a P vacancy near the interface of Al2O3 on In-terminated InP(001), 2.0 Å into the InP from interface 1, the upper cation-terminated (001) face of InP against Al2O3, at a site bonded to 4 In | r2SCAN (remark: one site in one model; includes a wider rearrangement of the stack; a charge may be bound only by the small cell; the same calculation in HSE06 missed its lab check) | effective correlation energy U (negative for negative-U behavior), charge state +1: 1.77 eV
reaction Al(N(CH3)2)2(CH3)* → Al(N(CH3)2)2* + CH3* on Al-terminated D023-ZrAl3(110) | RPBE//rev-vdW-DF2 (remark: this method puts whole depositions too far uphill) | ΔE_rxn (species adsorbed separately): 0.04 eV
NbAl3 in I4/mmm, Bi on Nb's site, rich limits set by the pure elements or spontaneous vacancies, ignoring other compounds | RPBE on r²SCAN geometries (remark: not checked against measurements) | solution energy of Bi under Nb-rich conditions, relative to bulk Bi: 5.52 eV | solution energy of Bi under Al-rich conditions, relative to bulk Bi: 3.85 eV
hydroxylated anatase TiO2(001) with 4.7×10¹⁴ cm⁻² terminal OH groups, reaction O-H* + GaMe3 → O-GaMe2* + CH4 (first ligand exchange), lateral cell area of 1.28 nm² | transition-state theory on ωB97M-V//r²SCAN+rVV10 (remark: r2SCAN+rVV10 missed its lab check on barriers) | log10 of the rate constant in s⁻¹ from the adsorbed state at 300 °C: 6.7 | log10 of the rate constant in s⁻¹ from the adsorbed state at 400 °C: 7.5
polar Pca2₁ phase of ZrO2 with 6.25 cat.% Mg and 6.25 cat.% Mo, stress-free, single Zr28Mg2Mo2O64 special quasirandom structure, collective polarization reversal through the nonpolar tetragonal intermediate | LDA (remark: the same calculation in r2SCAN+rVV10 missed its lab check; real films switch at far lower fields) | intrinsic Ec from the steepest slope of the path (forward): 7.4 MV/cm | homogeneous-switching coercive field from the path's steepest slope, backward: 8.5 MV/cm
α-cristobalite SiO2(101) with 4.9 single silanols per nm², etch step (*O)3SiF + HCl(g) + NH3(g) → (*O)2SiClF + *OH + NH3(g) (HCl breaking the Si-O back bond, with NH3 as the proton's relay), 1.63 nm² cell | rev-vdW-DF2//r²SCAN+rVV10 (remark: not checked against measurements; a proton is already shared or passed in the adsorbed state) | combined adsorption energy E_ads of both molecules in the pre-reaction complex (negative if favourable): -1.88 eV
an O vacancy with added S near the interface of amorphous SiO2 on amorphous InGaZnO4, 6.4 Å into the amorphous InGaZnO4 from interface 1 | HSE06 (remark: one site in one model) | total spin magnetization in charge state +5: 1 μ_B | nearest-neighbour distance of the S atom (S–O), q = +5: 1.494 Å | atomic charge of S in the intrinsic atomic orbital basis, charge state +5: 1.32 e | largest local magnetic moment by Hirshfeld analysis, on S, charge state +5: 0.38 μ_B
a-InGaZnO (In:Ga:Zn = 4:1:1), In atom (bonded to 4 O; to 6 O without the defect; 2.55 Å from the defect) at an O vacancy with one H 4.1 Å away (charge -1; as H on metal; the missing O was bonded to 3 In and 1 Ga; the metals nearest to the vacant site are In at 1.6 Å, In at 1.7 Å, In at 2.5 Å, In at 3.3 Å and In at 3.4 Å) | r2SCAN (remark: such values missed their lab check, which had only other elements; a learned potential made the glass; it may ionize in a larger cell; metals trap two of the electrons, and in HSE06 such forms are almost never as stable as charge +1) | nuclear quadrupole interaction constant C_Q(¹¹⁵In): 224 MHz | quadrupolar asymmetry parameter ηQ: 0.69
fluorinated wurtzite ZnO(10-10), with 11.9 F per nm², C atom (in CH3; bonded to 3 H, and to Zn of the surface) of reacted GaMe3 (split into C2H6Ga (on F and O) and CH3 (on Zn)), coverage 0.75 per nm² | r²SCAN ΔSCF on r²SCAN+rVV10 geometries (remark: not checked against measurements; the surface is metastable, as it has a lower form; other products may be lower) | shift in carbon 1s binding energy from that of carbon bonded to 3 H and Ga in trimethylgallium vapour: 0.32 eV | initial-state C 1s CLS vs. C bonded to 3 H and Ga in gas-phase GaMe3: 1.45 eV | final-state part of the C 1s binding-energy shift vs. C bonded to 3 H and Ga in gas-phase TMGa: -1.13 eV
GaN capped with SiO2 on its polar surfaces, Ga atom (bonded to 2 O at 1.83 to 2.06 Å and 2 N at 1.90 Å; 2.0 Å from the defect's centre; 0.8 Å into the GaN from the interface at the Ga face (0001) of GaN) at an N vacancy (charge +3; 1.3 Å into the GaN from the interface at the Ga face (0001) of GaN) in a stack | HSE06 (remark: one small model of the interface; includes a wider rearrangement of the stack; atoms move off their sites) | ground-state intrinsic atomic orbital (IAO) charge on the gallium atom: 1.03 e
Co_Zr in free-standing monolayer 1T-ZrS2 | HSE06 (remark: such sites, shapes and spins missed their lab check) | N_↑ − N_↓ (q = -2): 3 μ_B | dNN(Co–S), q = -2: 2.56 Å | Bader partial charge on the Co atom, cell charge -2: 1.08 e
initially bare β-Si3N4(10-10), then modified (added HF: 0.8 per nm²), recoil ejection of SiF from the surface, 15.37 eV center-of-mass recoil of SiF along the outward normal, with its Si atom 1.58 Å below the highest atom and 3 Si-N bonds to the substrate, cell area 1.32 nm², T = 0 K, one trajectory | r²SCAN molecular dynamics | normal kinetic energy of SiF at 96.31 fs: 1.07 eV
a-InGaZnO (In:Ga:Zn = 2:3:1), O atom (of a hydroxyl; neighbours In at 2.20 Å (which has 6 O), In at 2.22 Å (6 O); H at 0.974 Å; 0.97 Å from the defect) at interstitial H (charge +1; as a hydroxyl; nearest metals Ga at 2.6 Å, In at 2.7 Å, In at 2.7 Å, Zn at 3.2 Å and Ga at 3.2 Å) | r2SCAN (remark: not checked against measurements; a learned potential made the glass; includes a lasting rearrangement of the glass; without the cell's charged background, about 0.2 eV higher per unit of positive charge; with the core hole its sign may differ) | O 1s BE shift (initial state only) vs. mean O BE of the defect-free film: 0.33 eV | initial-state ΔBE(O 1s) vs. the same atom without the defect: 0.51 eV
N absorbed interstitially below the stepped Ru(10-15) surface, areal nitrogen concentration 1.0 nm⁻², lowest-energy configuration with the atom in the first 2.15 Å below the surface | RPBE on rescaled rev-vdW-DF2 geometries (remark: the same calculation in rev-vdW-DF2 missed its lab check on pure metals) | energy of absorption per N atom from NH3 gas with release of 3/2 H2 gas (negative if exothermic): 1.57 eV | ΔE vs. N(ads): 1.70 eV
C2H4 adsorbed on a free monolayer of WSe2, coverage 0.66 per nm², intact | r²SCAN+rVV10 | adsorbate charge state from Bader charge analysis (net charge, electron gain negative): 0.00 e | shift in the local vacuum level above the surface upon adsorption: -0.03 eV
AlN(0001) with 75% OH and 25% H2O on the top-layer Al sites, Hf atom (bonded to 4 N, and to O of the surface) of intact adsorbed Hf(NMe2)4, surface coverage 1.00 nm⁻² | r²SCAN ΔSCF on r²SCAN+rVV10 geometries (remark: not checked against measurements; the slab has an unscreened polarization field; the surface is metastable, as it has a lower form; at best metastable, as a reacted form is lower; less sure for a transition metal in a compound) | change in hafnium 4f7/2 binding energy from Hf bound to 4 N in tetrakis(dimethylamino)hafnium gas: 0.06 eV | initial-state effect on the Hf 4f7/2 BE shift, referenced to Hf with 4 N neighbours in gas-phase tetrakis(dimethylamido)hafnium: 0.96 eV | final-state term of the Hf 4f7/2 CLS (total minus initial-state part) relative to Hf bonded to 4 N in gaseous TDMAH: -0.90 eV
IrF6 adsorbate on the Si-terminated (011) surface of IrSi (axis setting b < a < c) precovered with 5.1 F atoms per nm², lateral cell area: 1.57 nm² | rev-vdW-DF2 (remark: an adsorbed state may be short-lived) | sum of net atomic Bader charges over the adsorbate: -1.13 e | adsorption-induced work function shift Δφ: 0.70 eV | harmonic ν_max of the adsorbate: 657 cm⁻¹
the reaction HfH(cyclo[CCHCHCHCH])Cl* → HfH(cyclo[CCHCHCHCH])* + Cl* on Hf/N-terminated HfN(100) | r²SCAN+rVV10//rev-vdW-DF2 (remark: this method puts whole depositions too far uphill) | ΔE_rxn (species adsorbed separately): 0.59 eV
bare β-Mo2N(001), recoil ejection of N from the surface, topmost N, bonded to 5 Mo atoms of the slab, initial velocity along the outward normal, 1.44 nm² supercell, T = 0 K | r²SCAN molecular dynamics (remark: not checked against measurements) | est. post-escape outward K.E. of N (recoil energy 8.748 eV): 0.22 eV | est. post-escape outward K.E. of N (recoil energy 11.86 eV): 3.45 eV
unpassivated Co(0001) surface, reaction NH3 → NH2* + H* (dissociative adsorption), lateral cell area of 0.84 nm² | transition-state theory on rev-vdW-DF2//r²SCAN+rVV10 (remark: r2SCAN+rVV10 missed its lab check on barriers) | log10 of the rate constant in s⁻¹ from the adsorbed state at 400 °C: 5.0
SiH4 adsorbed on Si-terminated MnP-type RhSi(011) (axes b < a < c) precovered with 4.4 CH2CHCH2 per nm², lateral cell area: 1.58 nm² | rev-vdW-DF2 | sum of net atomic Bader charges over the adsorbate: 0.00 e | adsorption-induced work function shift Δφ: 0.02 eV | harmonic ν_max of the adsorbate: 2188 cm⁻¹
zinc-blende SiC, substitutional Rh on the Si site (Rh_Si), 3C polytype, charge 0, spin 1/2, about C3v symmetry, nucleus: Si with 4 C at 1.86 to 1.89 Å, 3.12 Å from the atom with the most spin, mean of 3 alike | HSE06 | Voronoi atomic spin population ρ: 0.024 electrons | Ns↑ − Ns↓ in the atom's PAW sphere: 0.002 electrons | p-orbital spin population in the atom's PAW sphere: 0.002 electrons | d-orbital spin population in the atom's PAW sphere: 0.006 electrons
GaN, S–vacancy defect pair (S_N–Vac_N), total spin moment of 1 μB in the +1 charge state and 0 μB in the 0 charge state | HSE06 | mass-weighted lattice relaxation ΔQ between the +1 and 0 charge states: 2.62 amu^½ Å | max. atomic displacement, +1/0: 0.17 Å
an extra O atom in amorphous Ti60Ni40, in one cell, at the highest saddle of the easiest endless path, with nearby atoms Ti 1.88, Ti 1.94, Ti 1.97, Ni 2.17 Å away | r2SCAN (remark: a learned potential made the glass) | atoms-in-molecules (AIM) net charge on the O atom: -1.32 e | approximate partial atomic volume of oxygen: 7.9 Å^3 | ΔM_tot upon adding one O atom: -0.92 μ_B | largest shift in a host atom's position (one titanium atom): 0.32 Å
a-InGaZnO (In:Ga:Zn = 2:1:3), In atom (with a share of the trapped electrons; neighbours O at 2.10, 2.15, 2.22 and 2.37 Å; nearest metal Zn at 2.77 Å; 1.71 Å from the defect) at an O vacancy (charge 0; the missing O was bonded to 2 In, 1 Ga and 1 Zn; nearest metals In at 1.7 Å, Zn at 1.9 Å, Ga at 2.1 Å, In at 2.7 Å and Zn at 3.7 Å) | r2SCAN (remark: not checked against measurements; a learned potential made the glass; with the core hole its sign may differ) | In 1s BE shift (initial state only) vs. mean In BE of the defect-free film: 0.20 eV | initial-state ΔBE(In 1s) vs. the same atom without the defect: 0.20 eV
SiHI2 on F-precovered (12.3 F/nm²) Ru/Si-terminated CsCl-type RuSi(110), lateral cell area: 0.97 nm² | rev-vdW-DF2 (remark: the surface itself rearranges; the layer rearranges into a lower form than its reference; the layer has a lower arrangement that the search missed; may include a further rebuilding of the surface) | sum of net atomic Bader charges over the adsorbate: 0.42 e | adsorption-induced work function shift Δφ: -1.00 eV | harmonic ν_max of the adsorbate: 1530 cm⁻¹
elementary step Al(C2H5)* + * → Al* + C2H5* on RuAl(110) (Al/Ru termination) | harmonic transition-state theory on rev-vdW-DF2 (remark: this method missed its lab check on barriers) | log10(k1/s⁻¹), forward step, T = 200 °C: 3.6 | log10(k1/s⁻¹), forward step, T = 300 °C: 5.1 | log10(k1/s⁻¹), forward step, T = 400 °C: 6.1 | log10 of the backward rate constant in site⁻¹ s⁻¹ at 300 °C and unit coverages: 7.1
zinc and silicon co-doped AlN, hexagonal BN-like polymorph with planarity enforced, 16.7% and 16.7% of cation sites respectively, on a wurtzite-phase (0001) template at -3% epitaxial strain, single quasirandom Al32Zn8Si8N48 supercell | r²SCAN+rVV10 | average effective coordination number of N: 3.3 | average bond distance of N to its bonded neighbors: 1.776 Å
uncovered (110) surface of GeO2 with the rutile structure, ordered monolayer of the alcohol C8H18O (R-OH → RO* + H*, R = octyl, H* on a surface anion) | r²SCAN+rVV10 on rev-vdW-DF2 geometries (remark: not checked against measurements; sensitive to the slab's thickness; a small difference, which magnifies errors; at one density or more, protons moved, so the layer isn't quite the equation's product) | differential reaction energy per molecule from 2.80 to 3.74 molecules/nm² (negative = favorable): -2.0 eV | differential reaction energy per molecule from 3.74 to 4.20 molecules/nm² (negative = favorable): -0.9 eV
cubic TaN(100) + 15.6 F/nm² (adsorbed on the bare surface), removal of one surface atom as TaF5(g), A = 0.77 nm² per surface cell | rev-vdW-DF2//r²SCAN+rVV10 (remark: not checked against measurements; a rebuilt layer, which a real surface needn't reach; an upper bound; r2SCAN+rVV10's magnetism here may be an artefact; the slab may be too thin; the starting surface has a lower form) | minimum removal energy over the sites sampled, any ligands coming from the surface: 5.79 eV
hydroxylated α-Al2O3(0001) surface bearing 15.3 bridging OH per nm², reaction O-Zr(NEtMe)3* + H2O → O-Zr(NEtMe)2(OH)* + HNEtMe (co-reactant's ligand exchange; following O-H* + Zr(NEtMe)4 → O-Zr(NEtMe)3* + HNEtMe; the grafted Zr is bonded to one O and two OH of the surface), lateral cell size 1.37 nm² | r²SCAN+rVV10 (remark: the saddle covers only part of the step) | out-of-plane dipole moment change per cell from the starting surface to the transition state (outward positive): 0.27 e Å
hexagonal La2O3(0001), initially bare, with 5.8 O per nm² each replaced by 2 F, removal of one surface atom as LaF3(g), A = 1.20 nm² per surface cell | RPBE//r²SCAN+rVV10 (remark: not checked against measurements; a rebuilt layer, which a real surface needn't reach; an upper bound; the slab may be too thin) | minimum removal energy over the sites sampled, any ligands coming from the surface: 4.85 eV